{"formula": "CrIn2RbBr6", "sg": "P2_1/c", "xc": "r2SCAN+U+rVV10", "mean Bader charge on rubidium atoms [e]": 0.85, "mean Bader charge on indium atoms [e]": 0.73, "mean Bader charge on chromium atoms [e]": 1.50, "mean Bader charge on bromine atoms [e]": -0.63}
{"formula": "SnCoLa4Sb", "sg": "Cmcm", "xc": "r²SCAN", "mean Bader charge on lanthanum atoms [e]": 1.27, "mean Bader charge on cobalt atoms [e]": -1.33, "mean Bader charge on tin atoms [e]": -1.94, "mean Bader charge on antimony atoms [e]": -1.79}
{"formula": "RhLaAs", "sg": "P6_3/mmc", "xc": "r²SCAN", "mean Bader charge on lanthanum atoms [e]": 1.61, "mean Bader charge on rhodium atoms [e]": -0.79, "mean Bader charge on arsenic atoms [e]": -0.82}
{"formula": "Fe2MoB4", "sg": "Immm", "xc": "r²SCAN", "mean Bader charge on molybdenum atoms [e]": 1.06, "mean Bader charge on iron atoms [e]": 0.53, "mean Bader charge on boron atoms [e]": -0.53}
{"formula": "Al3Co4Ti2", "sg": "P-3m1", "xc": "r²SCAN", "mean Bader charge on titanium atoms [e]": 1.33, "mean Bader charge on cobalt atoms [e]": -1.57, "mean Bader charge on aluminum atoms [e]": 1.21}
{"formula": "MnF5", "sg": "Pbcm", "xc": "r2SCAN+U+rVV10", "mean Bader charge on manganese atoms [e]": 2.35, "mean Bader charge on fluorine atoms [e]": -0.47}
{"formula": "InZnIrRh", "sg": "F-43m", "xc": "r²SCAN", "mean Bader charge on rhodium atoms [e]": -0.47, "mean Bader charge on iridium atoms [e]": -0.92, "mean Bader charge on zinc atoms [e]": 0.55, "mean Bader charge on indium atoms [e]": 0.84}
{"formula": "CdVO3F", "sg": "P21/m", "xc": "r²SCAN", "mean Bader charge on cadmium atoms [e]": 1.46, "mean Bader charge on vanadium atoms [e]": 2.35, "mean Bader charge on oxygen atoms [e]": -1.01, "mean Bader charge on fluorine atoms [e]": -0.76}
{"formula": "Mn2Co3Zn", "sg": "Cmmm", "xc": "r²SCAN", "mean Bader charge on manganese atoms [e]": 0.45, "mean Bader charge on cobalt atoms [e]": -0.31, "mean Bader charge on zinc atoms [e]": 0.01}
{"formula": "Rb2Al2O(BO3)2", "sg": "P21/c", "xc": "r²SCAN", "mean Bader charge on rubidium atoms [e]": 0.88, "mean Bader charge on aluminum atoms [e]": 2.58, "mean Bader charge on boron atoms [e]": 2.42, "mean Bader charge on oxygen atoms [e]": -1.68}
{"formula": "Zn8Ni4Zr", "sg": "I4/mmm", "xc": "r²SCAN", "mean Bader charge on zirconium atoms [e]": 1.59, "mean Bader charge on nickel atoms [e]": -0.43, "mean Bader charge on zinc atoms [e]": 0.02}
{"formula": "Mg2FeRh3", "sg": "P4/mmm", "xc": "r²SCAN", "mean Bader charge on magnesium atoms [e]": 1.58, "mean Bader charge on iron atoms [e]": 0.69, "mean Bader charge on rhodium atoms [e]": -1.29}
{"formula": "PaMnLiO5", "sg": "C2/c", "xc": "r2SCAN+U", "mean Bader charge on lithium atoms [e]": 0.88, "mean Bader charge on manganese atoms [e]": 2.02, "mean Bader charge on protactinium atoms [e]": 3.00, "mean Bader charge on oxygen atoms [e]": -1.18}
{"formula": "V5Sb", "sg": "Cmmm", "xc": "r²SCAN", "mean Bader charge on vanadium atoms [e]": 0.24, "mean Bader charge on antimony atoms [e]": -1.18}
{"formula": "InIrTiMg", "sg": "P4mm", "xc": "r²SCAN", "mean Bader charge on magnesium atoms [e]": 1.57, "mean Bader charge on titanium atoms [e]": 1.36, "mean Bader charge on iridium atoms [e]": -2.05, "mean Bader charge on indium atoms [e]": -0.88}
{"formula": "RbBa2IO6", "sg": "R-3", "xc": "r²SCAN", "mean Bader charge on rubidium atoms [e]": 0.84, "mean Bader charge on barium atoms [e]": 1.63, "mean Bader charge on iodine atoms [e]": 3.61, "mean Bader charge on oxygen atoms [e]": -1.29}